DFT results

PBEsol + SOC predicts that Mo₂PtRh in Pmm2, no. 25 has a ħω_max of 33 meV. r²SCAN predicts that MgNi₄Zr in F4̄3m, no. 216 has a ħω_max of 44 meV.